r2SCAN+D3(BJ) run on monoclinic ordered MoReS3.5Se0.5 in Pm, monoclinic, neutral Se interstitial (Se_i), 24-site supercell (remark: doubtful: the result may have an error that comes from the set-up or the analysis) finished: max. displacement of host atoms = 1.224 angstrom
DFT (r2SCAN) run on rhombohedral hafnium titanium nitride Hf6TiN7 in R-3, rhombohedral, neutral H in an interstitial position (H_i), 28-site supercell finished: max. displacement of host atoms = 0.159 angstrom
DFT (r2SCAN) run on tetragonal barium platinum zinc silicide Ba2Pt3ZnSi4 in P-4m2, tetragonal, neutral B in an interstitial position (B_i), 30-site supercell finished: max. displacement of host atoms = 0.554 angstrom
DFT (PBEsol) run on monoclinic CsNbP2O8 in C2/m, monoclinic, neutral H in an interstitial position (H_i), 36-site supercell finished: max. displacement of host atoms = 0.331 angstrom
hybrid DFT (HSE06) run on rhombohedral CsClF6 in R-3, rhombohedral, neutral Li in an interstitial position (Li_i), 24-site supercell finished: max. displacement of host atoms = 1.331 angstrom
hybrid DFT (HSE06) run on monoclinic barium aluminum selenide BaAl4Se7 in Pc, monoclinic, neutral Se interstitial (Se_i), 24-site supercell finished: max. displacement of host atoms = 0.716 angstrom
DFT (r2SCAN) run on tetragonal calcium silver silicide CaAg2Si2 in I4/mmm, tetragonal, neutral O in an interstitial position (O_i), 25-site supercell finished: max. displacement of host atoms = 0.206 angstrom
DFT (r2SCAN) run on La2Ir4InAs3 in P-4m2, neutral He interstitial, 30-atom cell finished: max. displacement of host atoms = 0.319 angstrom
DFT (r2SCAN) run on monoclinic yttrium platinum phosphide YPt3P in Pm, monoclinic, neutral Y interstitial (Y_i), 30-site supercell finished: max. displacement of host atoms = 0.718 angstrom
DFT (r2SCAN) run on Mg6In2N in P4/mmm, neutral Ne interstitial, 36-atom cell finished: max. displacement of host atoms = 0.395 angstrom
DFT (r2SCAN) run on Zr2Ti2NbN5 in R3m, neutral Zr-on-Nb antisite, 40-atom cell (remark: doubtful: the cells may differ in a second way, such as a distortion that only some of them made, so their differences needn't come from the stated change) finished: max. displacement of host atoms = 0.123 angstrom
DFT (r2SCAN) run on Co2NiAgAl4 in Cmmm, neutral Al-on-Ni antisite, 32-atom cell finished: max. displacement of host atoms = 0.122 angstrom